DFT results

1. CoPa2S6 (#14): r2SCAN meta-GGA Js 0.066 T
2. Ba6ZnMn2Cl6F12 (#147): r2SCAN+U onset of opposite-spin states below the top of the valence band 1.09 eV, width of the fully spin-polarized energy window above the CBM 0.09 eV
3. YHfNi2 (#123): r2SCAN meta-GGA reflectivity (450 nm) 43 %, reflectivity (550 nm) 43 %, reflectivity (633 nm) 42 %, reflectivity (650 nm) 43 %
4. AgNiScF6 (P-31c): r2SCAN+U shifted to the HSE06 gap index of refraction at 589 nm for light polarized perpendicular to the c-axis 1.55, index of refraction along c at a wavelength of 589 nm 1.53
5. MgVO(AsO4) (P212121): r2SCAN shifted to the HSE06 gap photon energy hν at the 1 per micron onset of direct absorption 3.14 eV, theoretical energy difference ΔE (absorption onset minus band gap) 0.03 eV, photon energy hν at the 10 per micron onset of direct absorption 5.87 eV, α at 589 nm (direct transitions only) 0.00 per μm, ideal solar conversion efficiency of a 0.5 micron thick PV cell without phonon-assisted absorption 1.8 %
6. Cu5(SeO3)4Cl2 (P21/c): HSE06 hybrid DFT theoretical band-gap energy 3.39 eV
7. ScAuGe (P-62m): r2SCAN meta-GGA average Sc Bader charge 1.60 e, average Au Bader charge -0.95 e, average Ge Bader charge -0.65 e
8. Li2EuSiO4 (I-42m): r2SCAN meta-GGA total magnetic moment per atom 0.88 μB per atom
9. Li2CuPdO4 (#10): r2SCAN meta-GGA ΔEf -1.23 eV/atom
10. YbNi3Ga2 (P6/mmm): r2SCAN meta-GGA Drude plasma energy ħΩ_p 3.60 eV, √⟨v_F²⟩ 2.88 ×10⁵ m/s, resistivity–mean free path product (ρλ) 15.5 ×10⁻¹⁶ Ω m², minimum plasma energy ħω_p 2.01 eV, highest plasma frequency ωp in any direction 5.56 eV, ρ0λ along the best axis 7.10 ×10⁻¹⁶ Ω m²
11. Ni2PtCu3 (#166): r2SCAN meta-GGA theoretical band-gap energy 0.00 eV
12. β-tin tetraborate: r2SCAN meta-GGA hole effective mass along [100] 1.6 m_0, hole effective mass along b 1.8 m_0, hole effective mass along c 1.9 m_0